Calculated properties

RPBE gives the B_Si substitutional defect at the (103) symmetric [010]-tilt grain boundary in C11b MoSi₂ (0.99 nm² per solute atom) (remark: not checked against measurements) a segregation energy from a substitutional site in bulk MoSi2 (negative if bound) (most stable site) of -0.33 eV.